First-principles data

Calculations on a (1 0 0) slab of Ti<sub>2</sub>Co<sub>3</sub>Al [Cmmm] (8.2 Å film) with DFT (r2SCAN) (remark: doubtful) yield a mean nearest-neighbour (NN) spacing of 2.466 Å, a geometric slab thickness excluding atomic radii of 6.331 Å and a minimum atomic pair distance r<sub>min</sub> of 2.422 Å.
Calculations on the (10-10) surface of Rb2PuCl6 [P-3m1] (18.8 Å film) with DFT (PBEsol) yield a mean nearest-neighbour (NN) spacing of 2.763 Å, a geometric slab thickness excluding atomic radii of 16.72 Å and a minimum atomic pair distance r<sub>min</sub> of 2.540 Å.
Calculations on a (1 1 0) slab of CaLaNiCu [Amm2] (8.5 Å film) with DFT (r2SCAN) yield a mean nearest-neighbour (NN) spacing of 2.649 Å, a geometric slab thickness excluding atomic radii of 7.219 Å and a minimum atomic pair distance r<sub>min</sub> of 2.442 Å.
Calculations on a (0 0 1) slab of IrNi<sub>2</sub> [I4/mmm] (15.4 Å film) with DFT (r2SCAN) yield a mean nearest-neighbour (NN) spacing of 2.488 Å, a geometric slab thickness excluding atomic radii of 13.59 Å and a minimum atomic pair distance r<sub>min</sub> of 2.465 Å.
With hybrid DFT (HSE06), we obtain for a (0 1 0) slab of CdGePAs [Cc] (8.2 Å film) a mean nearest-neighbour (NN) spacing of 2.410 Å, a geometric slab thickness excluding atomic radii of 7.224 Å and a minimum atomic pair distance r<sub>min</sub> of 2.309 Å.
Calculations on a (0 1 0) slab of Ag<sub>2</sub>HgSiS<sub>3</sub>Se [Cm] (7.9 Å film) with hybrid DFT (HSE06) yield a mean nearest-neighbour (NN) spacing of 2.276 Å, a geometric slab thickness excluding atomic radii of 7.833 Å and a minimum atomic pair distance r<sub>min</sub> of 2.049 Å.
With DFT (r2SCAN), we obtain for a (1 0 0) slab of La<sub>3</sub>Ir [Pnma] (3.7 Å film) a mean nearest-neighbour (NN) spacing of 2.736 Å, a geometric slab thickness excluding atomic radii of 3.912 Å and a minimum atomic pair distance r<sub>min</sub> of 2.464 Å.
With DFT (r2SCAN), we obtain for a (1 0 1) slab of Sn<sub>4</sub>SbAs<sub>2</sub> [I-42m] (10.5 Å film) a mean nearest-neighbour (NN) spacing of 2.723 Å, a geometric slab thickness excluding atomic radii of 9.428 Å and a minimum atomic pair distance r<sub>min</sub> of 2.648 Å.